{"formula": "Mo₃PtSe₃Te₅", "sg": "Pm", "xc": "PBE", "density of states within about 0.4 eV of the Fermi level [states/eV per atom]": 0.336}
{"formula": "niobium tungsten molybdenum selenide (NbW₂MoSe₈)", "sg": "P6̄m2", "case": "point defect Bi_W, 12.5% Bi doping", "xc": "rev-vdW-DF2", "density of states within about 0.4 eV of the Fermi level [states/eV per atom]": 0.356}
{"formula": "ordered Hf₀.₅Zr₀.₅N", "sg": "P3̄m1", "xc": "r2SCAN", "density of states within about 0.4 eV of the Fermi level [states/eV per atom]": 0.247}
{"formula": "ordered Si₀.₅Ge₀.₃₇₅Sn₀.₁₂₅", "sg": "P3m1", "case": "point defect V_Si[0] (next to 1 Ge and 3 Sn), 32-atom supercell", "xc": "vdW-DF-cx", "density of states within about 0.4 eV of the Fermi level [states/eV per atom]": 0.170}